Computed values

Crystal; System; Functional; Remark; Result
amorphous SiO2 surface with an OH density of 4.1 nm⁻²; "reaction [C6H4N3]* + Ru(tmm)(CO)3 → [C6H4N3]Ru(tmm)(CO)2* + CO (Ru(tmm)(CO)3 = tricarbonyl(trimethylenemethane)ruthenium) at a full inhibitor layer of benzotriazole (bound by benzotriazole + OH* → C6H4N3* + H2O; 2.1 per nm²), less one molecule per cell,, 1.45 nm² periodic slab, gas held at 10 Pa"; transition-state theory on rev-vdW-DF2//r2SCAN+rVV10; "not checked against measurements; a lower path may exist; an unconfirmed saddle; one patch of a glass that a learned potential made; the reference layer relaxed to a lower form; the slab has a lower form; with estimated vibrations"; "log10 of the net rate per site in s⁻¹ at 150 °C, ignoring competing reactions -18.8; log10 of the net rate per site in s⁻¹ at 250 °C, ignoring competing reactions -15.3; log10 of the net rate per site in s⁻¹ at 350 °C, ignoring competing reactions -13.0"
hydroxylated monoclinic ZrO2(-111), with 4.5 bridging OH per nm²; reaction O-H* + Mo(NtBu)2(NMe2)2 → O-Mo(NtBu)(NHtBu)(NMe2)2* (Mo(NtBu)2(NMe2)2 = bis(tert-butylimido)bis(dimethylamido)molybdenum), 1.33 nm² cell, gas at 10 Pa; transition-state theory on ωB97M-V//r2SCAN+rVV10; "r2SCAN+rVV10 missed its lab check on sticking probabilities; includes a rearrangement of the surface; the product can fall back, so it assumes a further step that takes 1 s; the product is barely a minimum"; "log10 of the net rate per site in s⁻¹ at 150 °C, ignoring competing reactions -5.8; log10 of the net rate per site in s⁻¹ at 250 °C, ignoring competing reactions -4.8; log10 of the net rate per site in s⁻¹ at 350 °C, ignoring competing reactions -5.7; log10 of the net rate per site in s⁻¹ at 450 °C, ignoring competing reactions -7.8"
amorphous Si3N4, surface groups: 4.3 NH2/nm² + 4.3 NH/nm²; "reaction Mo(PhEt)2 → Mo(PhEt)* + PhEt (Mo(PhEt)2 = bis(ethylbenzene)molybdenum) at a full inhibitor layer of acetic acid (bound by AcOH + NH2* → C2H3O2* + NH3; 4.3 per nm²), less one molecule per cell,, 1.16 nm² periodic slab, gas held at 10 Pa"; transition-state theory on ωB97M-V//r2SCAN+rVV10; "not checked against measurements; from a constrained structure, not a true saddle; its edge-sharing tetrahedra may be unusually reactive; one patch of a glass that a learned potential made; other bonds change too; the slab has a lower form; the true top may be higher; with estimated vibrations"; "log10 of the net rate per site in s⁻¹ at 150 °C, ignoring competing reactions -16.1; log10 of the net rate per site in s⁻¹ at 250 °C, ignoring competing reactions -13.6; log10 of the net rate per site in s⁻¹ at 350 °C, ignoring competing reactions -11.9"
bare Ru(0001) slab; "reaction [C2H5O]* + Ru(PhEt)(Et-chd) → [C2H5O]Ru(PhEt)* + Et-chd (Ru(PhEt)(Et-chd) = (1-ethyl-1,4-cyclohexadiene)(ethylbenzene)ruthenium) at a full inhibitor layer of ethanol (bound by EtOH → C2H5O* + ½ H2; 5.7 per nm²), less one molecule per cell,, 1.57 nm² periodic slab, gas held at 10 Pa"; transition-state theory on optB88-vdW//r2SCAN+rVV10; "not checked against measurements; a spectator ligand has slipped on or left its metal; from a constrained structure, not a true saddle; the true top may be higher; with estimated vibrations"; "log10 of the net rate per site in s⁻¹ at 150 °C, ignoring competing reactions -27.7; log10 of the net rate per site in s⁻¹ at 250 °C, ignoring competing reactions -22.7; log10 of the net rate per site in s⁻¹ at 350 °C, ignoring competing reactions -19.3"
amorphous HfO2 with 6.7 OH per nm²; "reaction [C4H9S]* + HfCl4 → Cl* + [C4H9S]HfCl3 at a full inhibitor layer of butanethiol (bound by BuSH + OH* → C4H9S* + H2O; 3.3 per nm²), less one molecule per cell,, 1.19 nm² cell, gas at 10 Pa"; transition-state theory on rev-vdW-DF2//r2SCAN+rVV10; "not checked against measurements; from a constrained structure, not a true saddle; one patch of a glass that a learned potential made; the constraint may raise the top; the separated products may be too high; with estimated vibrations"; "log10 of the net rate per site in s⁻¹ at 150 °C, ignoring competing reactions -4.5; log10 of the net rate per site in s⁻¹ at 250 °C, ignoring competing reactions 0.1; log10 of the net rate per site in s⁻¹ at 350 °C, ignoring competing reactions 2.3"
bare Cu(111) slab; "reaction Hf(NMe2)4 → C8H23HfN4* + H* (by C-H scission; Hf(NMe2)4 = tetrakis(dimethylamido)hafnium) at a full inhibitor layer of benzotriazole (bound by benzotriazole → C6H4N3* + ½ H2; 4.7 per nm²), 1.48 nm² periodic slab, gas held at 10 Pa"; transition-state theory on rev-vdW-DF2//r2SCAN+rVV10; "not checked against measurements; a surface atom is drawn up, over an unknown barrier; from a constrained structure, not a true saddle; the final products' energy is unknown; with estimated vibrations"; "log10 of the net rate per site in s⁻¹ at 150 °C, ignoring competing reactions -43.2; log10 of the net rate per site in s⁻¹ at 250 °C, ignoring competing reactions -36.0; log10 of the net rate per site in s⁻¹ at 350 °C, ignoring competing reactions -31.0"
bare W(110); "reaction [S]* + MoCp2H2 → H* + [S]MoH(C5H5)2* (MoCp2H2 = bis(cyclopentadienyl)dihydridomolybdenum) at a full inhibitor layer of butanethiol (bound by BuSH → C4H9* + S* + ½ H2; 2.7 per nm²), 1.48 nm² cell, gas at 10 Pa"; transition-state theory on optB88-vdW//r2SCAN+rVV10; "not checked against measurements; a spectator ligand has slipped on or left its metal; with estimated vibrations"; "log10 of the net rate per site in s⁻¹ at 150 °C, ignoring competing reactions -21.5; log10 of the net rate per site in s⁻¹ at 250 °C, ignoring competing reactions -17.5; log10 of the net rate per site in s⁻¹ at 350 °C, ignoring competing reactions -14.8"
clean TiN(100); "reaction [C6H6N]* + TiCl4 → Cl* + [C6H6N]TiCl3 at a full inhibitor layer of aniline (bound by aniline → C6H6N* + ½ H2; 4.5 per nm²), 1.78 nm² periodic slab, gas held at 10 Pa"; transition-state theory on rev-vdW-DF2//r2SCAN+rVV10; "not checked against measurements; from a constrained structure, not a true saddle; its electronic state is in doubt; the true top may be higher; with estimated vibrations"; "log10 of the net rate per site in s⁻¹ at 150 °C, ignoring competing reactions -29.9; log10 of the net rate per site in s⁻¹ at 250 °C, ignoring competing reactions -24.4; log10 of the net rate per site in s⁻¹ at 350 °C, ignoring competing reactions -20.6"
amorphous Al2O3 surface with an OH density of 7.2 nm⁻²; "reaction O-H* + MoO2Br2 → O-MoO2Br* + HBr at a full inhibitor layer of bis(dimethylamino)dimethylsilane (bound by SiMe2(NMe2)2 + H* → SiC4H12N* + C2H7N; 1.8 per nm²), 1.11 nm² periodic slab, gas held at 10 Pa"; transition-state theory on HSE06-D3(BJ)//r2SCAN+rVV10; "not checked against measurements; an unconfirmed saddle; one patch of a glass that a learned potential made; the slab has a lower form; with estimated vibrations"; "log10 of the net rate per site in s⁻¹ at 250 °C, ignoring competing reactions 3.5; log10 of the net rate per site in s⁻¹ at 400 °C, ignoring competing reactions 3.3; log10 of the net rate per site in s⁻¹ at 550 °C, ignoring competing reactions 2.6"